zirconium disilicide (ZrSi₂) in Cmcm, substitutional W (W_Si) in the off-centre configuration, the 4c Si site whose nearest neighbor is Si at 2.39 Å
functional: DFT (r2SCAN)
relaxation volume (216-site supercell): 6.3 Å³
distance from the defect atom to the nearest Si atom: 2.63 Å
displacement of the W defect atom from the center of its site: 0.79 Å
Bader charge of the W defect atom: -0.23 e

beta-Si3N4 in P63/m, interstitial H next to interstitial H, in its lowest form at each charge
functional: DD-r2SCAN
remark: the pair may not be bound; not checked against measurements
relaxation volume (charge -2, Fermi level at the valence band top): 7.9 Å³
relaxation volume (charge -2, Fermi level at the conduction band bottom): 3.4 Å³
slope of the formation energy with tensile biaxial strain in the (001) plane (charge -2, Fermi level at the valence band top): -308 meV/%
slope of the formation energy with tensile strain under uniaxial stress along [100] (charge -2, Fermi level at the valence band top, minimum over orientations): -110 meV/%
slope of the formation energy with tensile strain under uniaxial stress along [100] (charge -2, Fermi level at the valence band top, maximum over orientations): -49 meV/%

tantalum mononitride (TaN) in P6̄2m, bound Cl–vacancy pair, with the vacancy on the Ta site,, the lowest of the inequivalent Ta sites, Cl next to 1 Ta and 6 N
functional: DFT (r2SCAN)
remark: rough, from a coarse k-mesh
relaxation volume: 5.0 Å³

β-gallia, Ti-C pair (Ti_Ga–C_O), in its lowest form at each charge
functional: DFT (r2SCAN)
remark: not checked against measurements
relaxation volume (charge +1, Fermi level at the valence band top): 5.9 Å³
relaxation volume (charge +1, Fermi level at the conduction band bottom): 13.1 Å³
slope of the formation energy with tensile biaxial strain in the (001) plane (charge +1, Fermi level at the valence band top): -230 meV/%
slope of the formation energy with tensile strain under uniaxial stress along [100] (charge +1, Fermi level at the valence band top): -101 meV/%